formula & space group & functional & result & lab value \\
\hline
ScPtZn & P-62m, hexagonal & PET-OMAD-S (machine-learned potential) & shear modulus (Hill average) 32.45 GPa; Young's modulus (Hill average) 89.52 GPa; elastic constant C11 175.4 GPa; elastic constant C12 110.9 GPa; elastic constant C13 109.1 GPa; elastic constant C33 126.9 GPa & - \\
Fe3Co6Ni2Pd4 & Cm, monoclinic & EAM (force field) & shear modulus (Hill average) 51.10 GPa; Young's modulus (Hill average) 138.6 GPa; highest zone-centre vibration of the computed cell 271.3 cm⁻¹; Poisson's ratio (Hill average) 0.356; longitudinal speed of sound in a polycrystal 4.893 km/s; transverse speed of sound in a polycrystal 2.316 km/s & - \\
CoRh2SeS3 & R-3m, rhombohedral & SevenNet-0 (machine-learned potential) & shear modulus (Hill average) 22.87 GPa; Young's modulus (Hill average) 63.67 GPa; highest zone-centre vibration of the computed cell 326.7 cm⁻¹; Poisson's ratio (Hill average) 0.392; longitudinal speed of sound in a polycrystal 4.574 km/s; transverse speed of sound in a polycrystal 1.927 km/s & - \\
Ba3FeSn2O9 & P-3m1 & MACE-MPA-0 (machine-learned potential) & shear modulus (Hill average) 65.42 GPa; Young's modulus (Hill average) 166.3 GPa; elastic constant C11 210.5 GPa; elastic constant C12 77.92 GPa; elastic constant C13 74.45 GPa; elastic constant C33 216.3 GPa & - \\
SrRhAs & P6_3/mmc, hexagonal & PET-OMat-S (machine-learned potential) & shear modulus (Hill average) 25.62 GPa; Young's modulus (Hill average) 68.16 GPa; elastic constant C11 131.5 GPa; elastic constant C12 87.52 GPa; elastic constant C13 33.89 GPa; elastic constant C33 77.69 GPa & - \\
TiPtCu2 & P2_1/m, monoclinic & EAM (force field) & shear modulus (Hill average) 33.57 GPa; Young's modulus (Hill average) 93.22 GPa; Poisson's ratio (Hill average) 0.389; longitudinal speed of sound in a polycrystal 4.034 km/s; transverse speed of sound in a polycrystal 1.722 km/s; elastic Debye temperature 242.9 K & - \\
Fe & Fm-3m, cubic & MACE-MPA-0 (machine-learned potential) & shear modulus (Hill average) 75.64 GPa; Young's modulus (Hill average) 162.5 GPa; elastic constant C11 114.0 GPa; elastic constant C12 38.43 GPa; elastic constant C44 120.0 GPa; Poisson's ratio (Hill average) 0.074 & Fe (Im-3m): shear modulus = 80 GPa (99.9+% purity), Young's modulus = 207 GPa (annealed); Fe (bcc, Im-3m): Poisson's ratio = 0.291 \\
NaCdPS4 & I-4, tetragonal & MACE-MPA-0 (machine-learned potential) & shear modulus (Hill average) 5.51 GPa; Young's modulus (Hill average) 15.35 GPa; elastic constant C11 35.03 GPa; elastic constant C12 17.43 GPa; elastic constant C13 20.41 GPa; elastic constant C33 28.98 GPa & - \\